AgHf2 (Cmcm) / PET-OMat-S (machine-learned potential) / atomic volume: 20 Å^3/atom
Mo2SSe3, atomically thin sheet, biaxial strain ε∥ = -0.75% / r2SCAN (remark: doubtful) / valence band maximum below the vacuum level: 5.8 eV
MoP2 (C2/m), +2% [010] uniaxial strain / MACE-MPA-0 (machine-learned potential) / atomic volume: 15 Å^3/atom
InAl2As3 (P3m1) / r2SCAN / atomic volume: 25 Å^3/atom
fluorite MgF2 (Fm-3m) / GW (G₀W₀@PBE) / calculated band gap: 9.9 eV; vs experiment: MgF2 (P42/mnm): band gap = 12.0 eV
Dy3Fe12Pd8Si6 (Fm-3m) / PBE / ΔHf: -0.3 eV/atom
BCu2GaS4 (I-4) / PET-MAD-S 1.6 (machine-learned potential) / G_VRH: 46.60 GPa / isotropic Young's modulus in the Voigt–Reuss–Hill (VRH) scheme: 119.7 GPa / elastic stiffness coefficient c11: 132.1 GPa / elastic stiffness coefficient c12: 71.17 GPa / elastic stiffness coefficient c13: 73.54 GPa / elastic stiffness coefficient c33: 133.3 GPa
Co3Cu4 (R-3m), +2% (0001) biaxial strain / MEAM (force field) / atomic volume: 12 Å^3/atom